Calculated properties

Q: What does DFT (r2SCAN) give for the defect chalcopyrite cobalt thiogallate(100) surface?
A: The surface formation energy is 0.68 J m⁻².

Task: estimate the r²SCAN+rVV10 result for the (001) surface of GeS2 [P42/nmc].
Answer: surface formation energy 0.15 J m⁻²

Q: What does DFT (r2SCAN) give for the InSnTaO₆(110) surface [P4₂nm]?
A: The surface formation energy is 1.26 J m⁻².

Q: What does DFT (r2SCAN) give for a (321)-oriented surface of Na₃(CN₂)(N₃) [Pm3̄m] (remark: may be polar)?
A: The surface formation energy is 0.58 J m⁻².

Q: What does DFT (r2SCAN) give for the (111) surface of CrB-type ScSi [Cmcm]?
A: The surface formation energy is 1.29 J m⁻².

Task: estimate the DFT (r2SCAN) result for the Hg₂CdS₃(112) surface [C2].
Answer: surface formation energy 0.32 J m⁻²

Q: What does DFT (r2SCAN) give for the Ba₂PbTiO₆(210) surface [Pmc2₁]?
A: The surface formation energy is 0.98 J m⁻².

Task: estimate the r²SCAN+D4 result for the (001) surface of ZnS [Pnma].
Answer: surface formation energy 0.37 J m⁻²

Q: What does DFT (r2SCAN) give for the (110) surface of Ir3In3Ge4 [Im-3m]?
A: The surface formation energy is 1.13 J m⁻².

Task: estimate the r²SCAN+rVV10 result for the Sr₈BiSb₃Se₂(100) surface [C2] (different surface termination) (remark: may be polar).
Answer: surface formation energy 0.94 J m⁻²

Q: What does r²SCAN+rVV10 give for the ordered Ga₀.₅Al₀.₅As(101̄0) surface [P3m1]?
A: The surface formation energy is 0.81 J m⁻².

Task: estimate the DFT (r2SCAN) result for the ScNb(110) surface [Pm3̄m].
Answer: surface formation energy 1.42 J m⁻²

Q: What does DFT (r2SCAN) give for the La₃Ti₂Ge₄N₁₁(101) surface [P4bm] (remark: may be polar)?
A: The surface formation energy is 1.61 J m⁻².

Task: estimate the DFT (r2SCAN) result for the ordered In₀.₃Ga₀.₂Al₀.₅Sb₀.₈As₀.₂(1̄23) surface [P1].
Answer: surface formation energy 0.59 J m⁻²

Q: What does DFT (r2SCAN) give for the chalcopyrite cadmium germanium arsenide(100) surface?
A: The surface formation energy is 0.67 J m⁻².

Task: estimate the r²SCAN+rVV10 result for the (11-26) surface of C2H2B3N3 [R3m] (remark: may be polar).
Answer: surface formation energy 3.55 J m⁻²

Task: estimate the r²SCAN+rVV10 result for the ordered GeSe₀.₇₅S₀.₂₅(11̄2) surface [P1̄].
Answer: surface formation energy 0.33 J m⁻²

Task: estimate the r²SCAN+rVV10 result for the Cd₂Al₂Te₅(123̄) surface [C2].
Answer: surface formation energy 0.48 J m⁻²

Task: estimate the DFT (r2SCAN) result for the (02-23) surface of K2H [P-3m1].
Answer: surface formation energy 0.13 J m⁻²

Task: estimate the DFT (r2SCAN) result for the CsTl₃Sn₄S₆(110) surface [P2₁].
Answer: surface formation energy 0.19 J m⁻²

Task: estimate the DFT (r2SCAN) result for the Ir₃Ga₄Al(103) surface [P4̄n2].
Answer: surface formation energy 1.60 J m⁻²

Task: estimate the DFT (PBEsol) result for the (01-14) surface of ScHf3Be4Ge4 [P-3m1].
Answer: surface formation energy 1.84 J m⁻²

Task: estimate the r²SCAN+rVV10 result for the LiHf₂S₄(311) surface [Fd3̄m].
Answer: surface formation energy 0.91 J m⁻²

Q: What does r²SCAN+rVV10 give for the (10-11) surface of WSbI [P63mc] (remark: may be polar)?
A: The surface formation energy is 0.34 J m⁻².